Calculated properties

According to PBEsol with a finer k-mesh on r2SCAN+rVV10 geometries, (111)-oriented polar orthorhombic Hf₀.₅Zr₀.₅O₂ (space group Pca2_1) between short-circuited (0001)-oriented ruthenium electrodes (6 cation planes thick, ordered alloy, hcp Ru strained to fit the film, abrupt single-domain model, polarization counted from cubic fluorite, with W in place of all the outermost cations and 1 O added for each outermost cation at its top interface, polarized away from the top interface) (remark: the same calculation in HSE06 missed its lab check; the film became distorted at an interface) has a Φ_n (P pointing away from the interface) of 1.51 eV, an n-type Schottky barrier with polarisation pointing towards the interface of 1.71 eV, a hole Schottky barrier height with polarization pointing away from the interface of 2.45 eV and a Φ_p (P pointing toward the interface) of 2.25 eV.